According to DFT-PBEsol, AlFe<sub>2</sub>Cr in P4/mmm has a cell volume per atom of 10.9 Å3/atom.
According to PET-OMat-S (machine-learned potential), Hf2CuZn6 in P-3m1 has a cell volume per atom of 15.8 Å3/atom.
According to DFT (r2SCAN), Pt<sub>3</sub>PdRh<sub>4</sub>O<sub>8</sub> in R-3m has a cell volume per atom of 12.0 Å3/atom.
According to DFT (r2SCAN), Ti3Te in Pm-3n has a cell volume per atom of 17.4 Å3/atom.
At the SevenNet-l3i5 (machine-learned potential) level, ordered Hf<sub>0.5</sub>Zr<sub>0.5</sub>CoNiIn in P-4m2 shows a cell volume per atom of 15.7 Å3/atom.
At the PBEsol+D3 level, Li4Mg4BiAs3 in P-43m shows a cell volume per atom of 20.4 Å3/atom.
At the DFT (r2SCAN) level, WTi<sub>2</sub>Si<sub>2</sub> in P4/mbm shows a cell volume per atom of 14.7 Å3/atom.
According to MACE-MPA-0 (machine-learned potential), NiCoFe in P4/mmm has a cell volume per atom of 11.3 Å3/atom.